Simulation summary

PBEsol gives Al3GaGe2O8 in P1, triclinic a polycrystalline transverse sound velocity of 2.794 km/s and a θ_D from elastic constants of 384.3 K.

r2SCAN+D3(BJ) predicts that Bi2FO4Tl in C2/m, monoclinic has an E_form of -1.4 eV/atom.

PET-OMat-S (machine-learned potential) gives CFe2Si2Y2 in C2/m, monoclinic (at 1.5 GPa) an atomic volume of 15 Å3/atom.

OFR2 gives Rh2Zn in Fd-3m, cubic (on the lattice of MgRh2) (remark: doubtful) a magnetic moment of 0.0 μ_B/atom.